First-principles data

Compound	Symmetry	Case	Method	Remark	Result
MgNiO2	P4/mmm	temperature: 300, grain: 20	Boltzmann equation in PET-OMat, on a structure that the potential relaxed and DFT didn't	without scattering by spins	κ_lat along the b axis at room temperature from the phonon Boltzmann equation with a machine-learned potential 33.76 W/m-K; κ_L,c(300 K) from MLIP + phonon BTE 30.64 W/m-K; direction-averaged κ_L for 20 nm grains at room temperature from the phonon BTE with an MLIP 9.16 W/m-K
RuZnSn	Fdd2	temperature: 300	Boltzmann equation in PET-MAD, on a structure that the potential relaxed and DFT didn't	without scattering by electrons	κ_lat along the b axis at room temperature from the phonon Boltzmann equation with a machine-learned potential 5.07 W/m-K; κ_L,c(300 K) from MLIP + phonon BTE 3.37 W/m-K
InGeTe	R-3m, rhombohedral	temperature: 300	Boltzmann equation in PET-MAD, on a structure that the potential relaxed and DFT didn't	without scattering by electrons	κ_lat along the b axis at room temperature from the phonon Boltzmann equation with a machine-learned potential 12.58 W/m-K; κ_L,c(300 K) from MLIP + phonon BTE 1.00 W/m-K
Be2W2C3	P63/mmc, hexagonal	temperature: 300	Boltzmann equation in PET-MAD, on a structure that the potential relaxed and DFT didn't	without scattering by electrons; metallic, and in good metals electrons carry most of the heat; the lattice part leaves out scattering by electrons, so may be too high	κ_lat along the b axis at room temperature from the phonon Boltzmann equation with a machine-learned potential 86.32 W/m-K; κ_L,c(300 K) from MLIP + phonon BTE 28.76 W/m-K
Pd4NiO5	P42/m, tetragonal	temperature: 300	Boltzmann equation in PET-OMat, on a structure that the potential relaxed and DFT didn't	without scattering by spins	κ_lat along the b axis at room temperature from the phonon Boltzmann equation with a machine-learned potential 39.57 W/m-K; κ_L,c(300 K) from MLIP + phonon BTE 46.75 W/m-K